MS0 gives a (100) slab of InCuPt$_{2}$ (I4/mmm) (8.1 Å thick film) (remark: doubtful: it includes the strain energy of another functional's geometry) a surface energy of 1.7 J/m2.
EAM (force field) predicts that a (100) slab of MoTa (C2/m) (7.9 Å thick film) has a surface energy of 2.6 J/m2.
DFT (PBEsol) gives a (110) slab of Pd$_{3}$MoHf$_{4}$ (P4/mmm) (9.2 Å thick film) a surface energy of 1.9 J/m2.
PET-OMat-S (machine-learned potential) predicts that a (110) slab of ZnAgAu$_{2}$ (P4/mmm) (4.2 Å thick film) has a surface energy of 0.8 J/m2.
hybrid DFT (HSE06) gives the (10-10) surface of AuCrTe2 (R-3m) (5.7 Å film) (remark: doubtful: it includes the strain energy of another functional's geometry) a surface energy of 0.5 J/m2.
SevenNet-0 (machine-learned potential) predicts that the (11-20) surface of InBiTe2 (R3m) (11.0 Å film) has a surface energy of 0.2 J/m2.
DFT (PBEsol) gives a (001) slab of gamma-lithium iron(III) oxide (4.1 Å thick film) a surface energy of 0.7 J/m2.
DFT (r2SCAN) gives a (100) slab of Rb$_{3}$O$_{4}$F (I4/mmm) (6.1 Å thick film) a surface energy of 0.3 J/m2.